First-principles data

Within r2SCAN, the neutral point defect Sn_Si in Sn3Rh9Y3Si2 (space group P-62m, no. 189) (supercell of 34 atoms) is found to have a mean radial displacement of the defect's first coordination shell (positive outward) of 0.189 Å and a maximum atomic displacement in the host lattice of 0.198 Å.